DFT results

r²SCAN+rVV10 gives monoclinic (P21/c) HfO2 with Se on 3.12% of the anion sites (stress-free, Hf32O62Se2 cell) a mean Bader charge of Hf of 2.70 e, a mean Bader charge of O of -1.36 e and a mean Bader charge of Se of -1.06 e.
r²SCAN+rVV10 predicts that polar orthorhombic (Pca21) Hf0.5Zr0.5O2 with Sc on 12.5% of the cation sites and compensating vacancies on 3.12% of the O sites ((111) film at 0% biaxial strain, one quasi-random Hf14Zr14Sc4O62 cell) has a mean Bader charge of Hf of 2.73 e.